| crystal | symmetry | system | theory | remark | result |
|---|---|---|---|---|---|
| Si | Fd-3m | Nb on Si's site at the perfect 60° dislocation, Burgers vector 1/2⟨110⟩, line along ⟨110⟩, glide plane (111), core structure: glide set, with a 5/7 ring and its core atoms paired along the line, one defect per 15.4 Å of line | r²SCAN | this method missed its lab check | binding energy to the dislocation in charge state +1 (positive = attractive) 1.88 eV; binding energy to the dislocation in charge state 0 (positive = attractive) 1.74 eV |
| silicon carbide | F-43m | S on C's site at the perfect screw dislocation, Burgers vector 1/2⟨110⟩, line along ⟨110⟩, core structure: glide set, reconstructed with a double period, one defect per 12.3 Å of line | HSE06 on r2SCAN geometries | the same calculation in r2SCAN missed its lab check in Si | defect–dislocation interaction energy, attraction counted as positive, Fermi energy 0.49 eV above the valence band edge 0.86 eV; defect–dislocation interaction energy, attraction counted as positive, Fermi energy 2.23 eV above the valence band edge 1.92 eV |